First-principles data

pristine tungsten (110) substrate, surface W atom (bonded to 10 W, and to N of the adsorbate; 0.1 Å above the adsorbate-free surface's top heavy atom; one of 2 alike) beside reacted Hf(NMe2)4 (split into C8H23HfN4 (on W) and H (on W)), coverage 0.88 per nm² / r2SCAN+rVV10 (remark: other products may be lower) / minimum W–W bond length: 2.74 angstrom / upper end of the W–W bond-length range: 3.21 angstrom / W–N bond length to the adsorbate: 2.29 angstrom